Relaxed structures from a DFT study of pyridine adsorbed on amorphous Ta2O5 with 4.7 OH per nm²

They can include metastable forms and reference structures, such as a clean host or a free molecule. Learned potentials proposed many of the starting structures, and made any amorphous part.

A slab (C5H17NO66Ta24), relaxed in r2SCAN+rVV10 with the first 49 atoms held:
113
Lattice="11.1278 0 0 -0.443 11.4116 0 0 0 33" pbc="T T F"
H 3.724 9.519 5
H 2.882 7.387 5.176
O 2.842 9.295 5.318
O 2.924 6.495 5.567
H 0.595 9.244 5.573
H 1.855 0.684 6.546
O 0.745 9.534 6.479
H 6.773 5.905 6.679
O 9.882 7.999 6.74
O 7.698 6.181 6.752
O 4.599 10.291 6.785
O 2.536 0.328 7.125
O 4.84 5.154 7.054
Ta 2.679 9.712 7.248
Ta 3.183 6.081 7.387
O 7.596 0.341 7.471
O 9.711 10.951 7.577
H 5.228 4.593 7.747
O 1.61 5.16 7.701
O 10.525 2.332 7.774
O 10.202 5.142 7.752
Ta 9.133 6.652 7.841
O 3.209 7.957 7.753
Ta 5.841 0.005 8.033
O 1.934 2.64 7.963
Ta 10.502 9.309 8.037
O 4.866 1.625 8.154
Ta 9.224 1.087 8.33
Ta 0.371 3.85 8.551
O 7.918 2.576 8.663
O 1.227 9.525 8.707
Ta 3.028 1.444 8.814
O 8.508 8.423 8.819
O 3.427 10.754 8.916
O -0.254 7.551 9.128
O 3.652 5.793 9.381
O 8.093 5.995 9.474
O 5.946 4.169 9.618
O 5.814 10.594 9.649
Ta 7.89 4.029 9.814
O 9.86 3.814 9.904
O 9.649 0.663 10.041
O 5.704 8.032 9.97
O 10.435 9.963 10.014
O 1.763 1.004 10.234
O 3.557 2.826 10.165
O 1.224 3.877 10.188
Ta 7.494 7.897 10.373
O 2.809 8.551 10.393
Ta 4.314 4.606 10.553
Ta 0.813 8.43 10.564
Ta 4.343 9.563 10.599
Ta -0.226 11.396 11.241
O -0.056 2.031 11.548
O 1.334 6.836 11.546
O 7.694 9.4 11.478
O 8.008 3.55 11.601
O 3.728 11.103 11.632
Ta 1.947 2.696 11.7
O 10.233 8.056 11.71
O 0.984 9.962 11.737
O 5.394 5.452 11.904
Ta 10.033 3.59 11.968
O 2.915 4.625 11.951
O 10.001 5.42 12.001
O 7.711 6.805 12.02
O 4.9 8.888 12.293
O 1.624 0.864 12.682
O 3.55 2.298 12.701
O 9.698 11.032 12.693
O 0.794 3.905 12.849
O 7.318 0.196 13.112
Ta 1.717 5.785 13.104
Ta 9.647 7.027 13.1
Ta 3.466 0.419 13.233
Ta 8.118 10.169 13.184
Ta 6.554 5.824 13.317
O 2.995 7.202 13.606
O 9.411 3.08 13.75
O 0.129 6.598 13.975
Ta 4.228 8.505 14.048
O 8.716 8.485 13.98
O 3.15 10.035 14.057
O 8.388 5.625 14.178
O 5.025 0.909 14.314
O 6.39 4.152 14.259
O 5.682 7.032 14.334
O 6.261 9.647 14.439
O 2.35 5.031 14.796
Ta 8.123 3.716 14.93
Ta 6.688 0.388 14.97
H 2.73 2.822 15.08
N 2.281 0.801 15.202
H 6.585 9.131 15.189
O 8.262 10.975 15.173
H 9.409 0.21 15.296
H 2.953 5.521 15.358
H 1.257 10.252 15.434
O 7.491 2.027 15.543
C 2.086 2.084 15.542
C 1.056 11.27 15.744
O 4.277 8.562 16.041
C 1.075 2.474 16.404
H 4.737 7.85 16.494
C 0.482 0.169 16.632
H 0.94 3.529 16.603
O 8.805 4.298 16.606
O 5.606 11.045 16.587
H 9.152 5.183 16.744
H 5.069 10.233 16.652
C 0.251 1.502 16.955
H 10.555 10.786 17.042
H 10.57 1.779 17.621

A slab (C5H17NO66Ta24), relaxed in r2SCAN+rVV10 with the first 49 atoms held:
113
Lattice="11.1278 0 0 -0.443 11.4116 0 0 0 33" pbc="T T F"
H 3.724 9.519 5
H 2.882 7.387 5.176
O 2.842 9.295 5.318
O 2.924 6.495 5.567
H 0.595 9.244 5.573
H 1.855 0.684 6.546
O 0.745 9.534 6.479
H 6.773 5.905 6.679
O 9.882 7.999 6.74
O 7.698 6.181 6.752
O 4.599 10.291 6.785
O 2.536 0.328 7.125
O 4.84 5.154 7.054
Ta 2.679 9.712 7.248
Ta 3.183 6.081 7.387
O 7.596 0.341 7.471
O 9.711 10.951 7.577
H 5.228 4.593 7.747
O 1.61 5.16 7.701
O 10.525 2.332 7.774
O 10.202 5.142 7.752
Ta 9.133 6.652 7.841
O 3.209 7.957 7.753
Ta 5.841 0.005 8.033
O 1.934 2.64 7.963
Ta 10.502 9.309 8.037
O 4.866 1.625 8.154
Ta 9.224 1.087 8.33
Ta 0.371 3.85 8.551
O 7.918 2.576 8.663
O 1.227 9.525 8.707
Ta 3.028 1.444 8.814
O 8.508 8.423 8.819
O 3.427 10.754 8.916
O -0.254 7.551 9.128
O 3.652 5.793 9.381
O 8.093 5.995 9.474
O 5.946 4.169 9.618
O 5.814 10.594 9.649
Ta 7.89 4.029 9.814
O 9.86 3.814 9.904
O 9.649 0.663 10.041
O 5.704 8.032 9.97
O 10.435 9.963 10.014
O 1.763 1.004 10.234
O 3.557 2.826 10.165
O 1.224 3.877 10.188
Ta 7.494 7.897 10.373
O 2.809 8.551 10.393
Ta 0.815 8.427 10.545
Ta 4.327 4.612 10.55
Ta 4.355 9.554 10.648
Ta -0.194 11.404 11.205
O 1.222 6.763 11.414
O -0.049 2.032 11.54
O 7.713 9.409 11.474
O 8.014 3.521 11.589
O 3.72 11.156 11.628
Ta 1.957 2.702 11.71
O 10.195 8.1 11.719
O 0.978 9.96 11.735
O 2.923 4.596 11.946
O 5.382 5.477 11.906
Ta 10.05 3.589 11.962
O 9.977 5.429 11.989
O 7.698 6.816 12.009
O 4.85 8.957 12.349
O 1.62 0.856 12.678
O 3.555 2.296 12.731
O 9.748 11.101 12.715
O 0.799 3.907 12.843
Ta 1.759 5.834 13.014
Ta 9.664 7.008 13.083
Ta 3.441 0.412 13.23
O 3.083 7.139 13.234
Ta 8.247 10.135 13.154
Ta 6.515 5.91 13.328
O 6.816 11.342 13.273
O 9.412 3.134 13.738
O 0.158 6.656 13.924
O 8.676 8.468 13.995
Ta 4.047 8.507 14.145
O 2.955 10.038 14.057
O 8.363 5.66 14.171
O 6.339 4.234 14.28
O 5.7 7.192 14.289
O 4.969 0.794 14.453
O 2.335 5.253 14.823
H 0.276 11.266 14.791
Ta 8.074 3.743 14.889
Ta 6.63 0.321 15.103
O 5.518 9.658 15.091
N 2.303 1.109 15.204
O 8.1 10.717 15.206
H 1.828 4.571 15.272
C 1.054 0.668 15.422
O 7.466 2.011 15.376
H 6.184 9.04 15.415
H 3.767 2.463 15.712
H 3.047 6.863 15.781
O 3.407 7.769 15.787
C 2.763 2.127 15.941
H 8.402 10.127 15.901
C 0.216 1.24 16.363
H 10.331 0.872 16.471
O 8.713 4.261 16.602
H 8.963 5.166 16.805
C 1.991 2.743 16.916
O 6.377 0.06 16.993
C 0.69 2.303 17.121
H 5.47 10.729 17.385
H 2.407 3.566 17.482
H 0.049 2.783 17.85

A slab (C5H17NO66Ta24), relaxed in r2SCAN+rVV10 with the first 49 atoms held:
113
Lattice="11.1278 0 0 -0.443 11.4116 0 0 0 33" pbc="T T F"
H 3.724 9.519 5
H 2.882 7.387 5.176
O 2.842 9.295 5.318
O 2.924 6.495 5.567
H 0.595 9.244 5.573
H 1.855 0.684 6.546
O 0.745 9.534 6.479
H 6.773 5.905 6.679
O 9.882 7.999 6.74
O 7.698 6.181 6.752
O 4.599 10.291 6.785
O 2.536 0.328 7.125
O 4.84 5.154 7.054
Ta 2.679 9.712 7.248
Ta 3.183 6.081 7.387
O 7.596 0.341 7.471
O 9.711 10.951 7.577
H 5.228 4.593 7.747
O 1.61 5.16 7.701
O 10.525 2.332 7.774
O 10.202 5.142 7.752
Ta 9.133 6.652 7.841
O 3.209 7.957 7.753
Ta 5.841 0.005 8.033
O 1.934 2.64 7.963
Ta 10.502 9.309 8.037
O 4.866 1.625 8.154
Ta 9.224 1.087 8.33
Ta 0.371 3.85 8.551
O 7.918 2.576 8.663
O 1.227 9.525 8.707
Ta 3.028 1.444 8.814
O 8.508 8.423 8.819
O 3.427 10.754 8.916
O -0.254 7.551 9.128
O 3.652 5.793 9.381
O 8.093 5.995 9.474
O 5.946 4.169 9.618
O 5.814 10.594 9.649
Ta 7.89 4.029 9.814
O 9.86 3.814 9.904
O 9.649 0.663 10.041
O 5.704 8.032 9.97
O 10.435 9.963 10.014
O 1.763 1.004 10.234
O 3.557 2.826 10.165
O 1.224 3.877 10.188
Ta 7.494 7.897 10.373
O 2.809 8.551 10.393
Ta 4.327 4.612 10.55
Ta 0.816 8.429 10.545
Ta 4.355 9.554 10.647
Ta -0.196 11.406 11.203
O 1.223 6.763 11.412
O -0.052 2.035 11.539
O 7.717 9.41 11.468
O 8.014 3.522 11.592
O 3.715 11.157 11.62
Ta 1.954 2.705 11.709
O 10.198 8.102 11.722
O 0.979 9.964 11.733
O 2.925 4.595 11.948
O 5.378 5.486 11.903
Ta 10.048 3.591 11.969
O 9.974 5.431 11.99
O 7.697 6.818 12.009
O 4.85 8.966 12.351
O 1.61 0.859 12.68
O 3.552 2.291 12.727
O 9.748 11.103 12.715
O 0.8 3.911 12.842
Ta 1.762 5.838 13.011
Ta 9.667 7.01 13.085
Ta 8.249 10.133 13.149
Ta 3.43 0.406 13.22
O 3.092 7.138 13.226
Ta 6.507 5.921 13.326
O 6.808 11.33 13.259
O 9.426 3.146 13.753
O 0.164 6.66 13.918
O 8.671 8.467 13.991
Ta 4.042 8.51 14.146
O 2.942 10.036 14.054
O 8.359 5.657 14.166
O 6.321 4.247 14.28
O 5.699 7.207 14.288
O 4.957 0.784 14.444
O 2.327 5.269 14.829
H 0.277 11.277 14.809
Ta 8.065 3.768 14.878
Ta 6.623 0.322 15.081
O 5.501 9.666 15.112
N 2.309 1.121 15.199
O 8.095 10.717 15.198
O 7.442 2.021 15.315
H 1.775 4.641 15.304
C 1.065 0.678 15.436
H 6.168 9.046 15.431
H 3.776 2.483 15.673
H 3.025 6.86 15.763
O 3.396 7.763 15.779
C 2.78 2.142 15.924
H 8.387 10.12 15.891
C 0.243 1.248 16.391
H 10.361 0.876 16.516
O 8.614 4.222 16.641
C 2.023 2.758 16.91
O 6.406 0.109 16.99
C 0.73 2.311 17.141
H 8.354 3.715 17.413
H 5.505 10.782 17.396
H 2.442 3.587 17.464
H 0.107 2.792 17.887

A slab (C5H17NO66Ta24), relaxed in r2SCAN+rVV10 with the first 49 atoms held:
113
Lattice="11.1278 0 0 -0.443 11.4116 0 0 0 33" pbc="T T F"
H 3.724 9.519 5
H 2.882 7.387 5.176
O 2.842 9.295 5.318
O 2.924 6.495 5.567
H 0.595 9.244 5.573
H 1.855 0.684 6.546
O 0.745 9.534 6.479
H 6.773 5.905 6.679
O 9.882 7.999 6.74
O 7.698 6.181 6.752
O 4.599 10.291 6.785
O 2.536 0.328 7.125
O 4.84 5.154 7.054
Ta 2.679 9.712 7.248
Ta 3.183 6.081 7.387
O 7.596 0.341 7.471
O 9.711 10.951 7.577
H 5.228 4.593 7.747
O 1.61 5.16 7.701
O 10.525 2.332 7.774
O 10.202 5.142 7.752
Ta 9.133 6.652 7.841
O 3.209 7.957 7.753
Ta 5.841 0.005 8.033
O 1.934 2.64 7.963
Ta 10.502 9.309 8.037
O 4.866 1.625 8.154
Ta 9.224 1.087 8.33
Ta 0.371 3.85 8.551
O 7.918 2.576 8.663
O 1.227 9.525 8.707
Ta 3.028 1.444 8.814
O 8.508 8.423 8.819
O 3.427 10.754 8.916
O -0.254 7.551 9.128
O 3.652 5.793 9.381
O 8.093 5.995 9.474
O 5.946 4.169 9.618
O 5.814 10.594 9.649
Ta 7.89 4.029 9.814
O 9.86 3.814 9.904
O 9.649 0.663 10.041
O 5.704 8.032 9.97
O 10.435 9.963 10.014
O 1.763 1.004 10.234
O 3.557 2.826 10.165
O 1.224 3.877 10.188
Ta 7.494 7.897 10.373
O 2.809 8.551 10.393
Ta 0.81 8.434 10.537
Ta 4.332 4.611 10.553
Ta 4.376 9.518 10.601
Ta -0.212 11.408 11.217
O 1.216 6.747 11.381
O 7.702 9.415 11.461
O 3.759 11.21 11.508
O -0.052 2.031 11.559
O 7.995 3.507 11.588
Ta 1.938 2.717 11.711
O 10.199 8.092 11.697
O 0.988 9.98 11.724
O 5.382 5.484 11.903
Ta 10.015 3.576 12.01
O 2.924 4.599 11.968
O 9.964 5.422 11.987
O 7.688 6.833 11.996
O 4.825 9.02 12.337
O 3.549 2.287 12.7
O 9.698 11.112 12.695
O 1.614 0.867 12.762
O 0.791 3.924 12.824
Ta 1.717 5.836 12.987
Ta 3.463 0.371 13.077
Ta 9.633 7.009 13.057
O 3.039 7.186 13.164
Ta 8.19 10.16 13.152
O 6.699 11.306 13.24
Ta 6.472 5.955 13.359
O 9.422 3.179 13.774
O 0.151 6.668 13.907
O 8.668 8.49 13.966
O 2.859 10.064 14.013
O 8.331 5.701 14.127
Ta 3.97 8.533 14.105
O 5.645 7.28 14.268
O 6.241 4.393 14.409
O 4.797 0.777 14.472
O 2.291 5.281 14.831
Ta 8.028 3.792 14.932
H 2.895 4.54 14.945
Ta 6.516 0.355 15.062
O 5.378 9.689 15.126
O 7.324 2.026 15.244
O 7.981 10.732 15.168
H 6.074 9.081 15.402
H 2.999 6.829 15.656
O 3.296 7.761 15.738
H 8.34 10.213 15.892
H 0.39 5.996 16.334
O 8.613 4.279 16.542
H 1.298 8.311 16.556
C -0.215 6.815 16.704
H 9.233 5.516 16.843
C 0.27 8.106 16.835
O 6.351 0.103 16.973
N 9.64 6.538 17.01
C 10.544 9.094 17.303
H 5.409 10.767 17.309
H -0.229 10.112 17.412
C 8.795 7.478 17.452
C 9.225 8.777 17.628
H 7.785 7.145 17.655
H 8.542 9.523 18.017

A slab (C5H17NO66Ta24), relaxed in r2SCAN+rVV10 with the first 49 atoms held:
113
Lattice="11.1278 0 0 -0.443 11.4116 0 0 0 33" pbc="T T F"
H 3.724 9.519 5
H 2.882 7.387 5.176
O 2.842 9.295 5.318
O 2.924 6.495 5.567
H 0.595 9.244 5.573
H 1.855 0.684 6.546
O 0.745 9.534 6.479
H 6.773 5.905 6.679
O 9.882 7.999 6.74
O 7.698 6.181 6.752
O 4.599 10.291 6.785
O 2.536 0.328 7.125
O 4.84 5.154 7.054
Ta 2.679 9.712 7.248
Ta 3.183 6.081 7.387
O 7.596 0.341 7.471
O 9.711 10.951 7.577
H 5.228 4.593 7.747
O 1.61 5.16 7.701
O 10.525 2.332 7.774
O 10.202 5.142 7.752
Ta 9.133 6.652 7.841
O 3.209 7.957 7.753
Ta 5.841 0.005 8.033
O 1.934 2.64 7.963
Ta 10.502 9.309 8.037
O 4.866 1.625 8.154
Ta 9.224 1.087 8.33
Ta 0.371 3.85 8.551
O 7.918 2.576 8.663
O 1.227 9.525 8.707
Ta 3.028 1.444 8.814
O 8.508 8.423 8.819
O 3.427 10.754 8.916
O -0.254 7.551 9.128
O 3.652 5.793 9.381
O 8.093 5.995 9.474
O 5.946 4.169 9.618
O 5.814 10.594 9.649
Ta 7.89 4.029 9.814
O 9.86 3.814 9.904
O 9.649 0.663 10.041
O 5.704 8.032 9.97
O 10.435 9.963 10.014
O 1.763 1.004 10.234
O 3.557 2.826 10.165
O 1.224 3.877 10.188
Ta 7.494 7.897 10.373
O 2.809 8.551 10.393
Ta 0.816 8.429 10.542
Ta 4.331 4.612 10.555
Ta 4.375 9.522 10.598
Ta -0.207 11.409 11.212
O 1.233 6.739 11.379
O 7.729 9.421 11.449
O 3.762 11.235 11.478
O -0.049 2.033 11.552
O 8 3.516 11.588
Ta 1.939 2.728 11.712
O 10.244 8.101 11.747
O 1.005 9.993 11.711
O 5.387 5.465 11.92
Ta 10.029 3.587 11.987
O 2.918 4.607 11.951
O 9.968 5.437 11.979
O 7.697 6.846 12.001
O 4.818 9.053 12.337
O 3.552 2.306 12.702
O 9.718 11.113 12.71
O 1.618 0.881 12.758
O 0.785 3.927 12.828
Ta 1.724 5.845 13.001
Ta 3.472 0.387 13.051
Ta 9.654 6.999 13.086
Ta 8.207 10.148 13.146
O 3.008 7.241 13.174
O 6.716 11.288 13.23
Ta 6.468 5.972 13.372
O 9.429 3.151 13.744
O 0.164 6.605 13.946
O 8.668 8.486 13.969
O 2.854 10.107 14.018
O 8.34 5.698 14.112
Ta 3.96 8.562 14.117
O 5.629 7.314 14.243
O 4.808 0.798 14.442
O 6.23 4.465 14.491
H 3.344 4.775 14.727
O 2.477 5.197 14.739
Ta 8.064 3.809 14.904
Ta 6.521 0.363 15.037
O 5.38 9.715 15.141
O 7.327 2.033 15.156
O 8.009 10.743 15.185
H 6.041 9.091 15.463
H 0.199 10.936 15.63
H 2.951 6.922 15.741
H 9.865 1.163 15.846
O 3.307 7.827 15.758
C 0.822 0.55 15.922
H 8.29 10.168 15.901
C 10.897 1.434 16.028
H 2.951 0.327 16.119
C 2.111 1.009 16.176
N 0 2.711 16.37
C 2.322 2.349 16.476
H 10.277 3.345 16.46
O 8.842 4.06 16.469
H 3.32 2.737 16.63
C 1.232 3.194 16.566
H 1.31 4.25 16.775
O 6.332 0.197 16.951
H 5.526 10.832 17.381

A slab (H12O66Ta24), relaxed in r2SCAN+rVV10 with the first 49 atoms held:
102
Lattice="11.1278 0 0 -0.443 11.4116 0 0 0 29" pbc="T T F"
H 3.724 9.519 5
H 2.882 7.387 5.176
O 2.842 9.295 5.318
O 2.924 6.495 5.567
H 0.595 9.244 5.573
H 1.855 0.684 6.546
O 0.745 9.534 6.479
H 6.773 5.905 6.679
O 9.882 7.999 6.74
O 7.698 6.181 6.752
O 4.599 10.291 6.785
O 2.536 0.328 7.125
O 4.84 5.154 7.054
Ta 2.679 9.712 7.248
Ta 3.183 6.081 7.387
O 7.596 0.341 7.471
O 9.711 10.951 7.577
H 5.228 4.593 7.747
O 1.61 5.16 7.701
O 10.525 2.332 7.774
O 10.202 5.142 7.752
Ta 9.133 6.652 7.841
O 3.209 7.957 7.753
Ta 5.841 0.005 8.033
O 1.934 2.64 7.963
Ta 10.502 9.309 8.037
O 4.866 1.625 8.154
Ta 9.224 1.087 8.33
Ta 0.371 3.85 8.551
O 7.918 2.576 8.663
O 1.227 9.525 8.707
Ta 3.028 1.444 8.814
O 8.508 8.423 8.819
O 3.427 10.754 8.916
O -0.254 7.551 9.128
O 3.652 5.793 9.381
O 8.093 5.995 9.474
O 5.946 4.169 9.618
O 5.814 10.594 9.649
Ta 7.89 4.029 9.814
O 9.86 3.814 9.904
O 9.649 0.663 10.041
O 5.704 8.032 9.97
O 10.435 9.963 10.014
O 1.763 1.004 10.234
O 3.557 2.826 10.165
O 1.224 3.877 10.188
Ta 7.494 7.897 10.373
O 2.809 8.551 10.393
Ta 4.311 4.604 10.555
Ta 0.808 8.422 10.569
Ta 4.366 9.52 10.561
Ta -0.227 11.393 11.24
O 1.329 6.837 11.543
O 7.679 9.405 11.468
O 3.797 11.174 11.514
O -0.044 2.022 11.582
O 8.001 3.521 11.589
Ta 1.944 2.728 11.716
O 10.232 8.062 11.716
O 1.004 9.984 11.721
O 2.899 4.639 11.941
O 5.382 5.471 11.899
Ta 10.023 3.594 11.974
O 9.948 5.425 11.999
O 7.691 6.822 12.016
O 4.85 8.938 12.295
O 3.591 2.319 12.632
O 9.679 11.029 12.677
O 1.663 0.882 12.781
O 0.768 3.936 12.831
O 7.268 0.202 13.092
Ta 3.53 0.422 13.07
Ta 1.713 5.8 13.13
Ta 9.628 7.034 13.102
Ta 8.089 10.191 13.181
Ta 6.51 5.875 13.329
O 2.938 7.271 13.624
O 9.386 3.138 13.761
O 0.108 6.577 13.974
O 8.679 8.498 13.956
O 3.076 10.127 14.041
Ta 4.157 8.578 14.066
O 8.348 5.667 14.177
O 4.951 0.907 14.323
O 6.342 4.215 14.277
O 5.607 7.089 14.313
O 6.207 9.674 14.438
O 2.396 4.992 14.734
Ta 8.082 3.764 14.937
Ta 6.642 0.417 14.956
H 6.522 9.165 15.198
O 8.21 10.992 15.153
H 3.102 5.237 15.331
H 9.374 0.184 15.355
O 7.437 2.061 15.497
O 4.216 8.631 16.039
H 4.604 7.897 16.523
O 8.695 4.332 16.627
O 5.589 11.097 16.588
H 5.044 10.296 16.684
H 9.182 5.136 16.826
